Computed values

Compound  Symmetry  Method  Result
trigonal ordered In0.5Al0.5P0.5As0.5  P3m1, #156  PBE+D3  theoretical energy gap 0.7 eV
trigonal AlGaInSb3  P3m1, #156  PBEsol  unit cell dimension a 4.435 Å; lattice constant c 10.86 Å; crystallographic density D_x 5.178 g cm⁻³; average nearest-neighbor distance ⟨d_NN⟩ 2.683 Å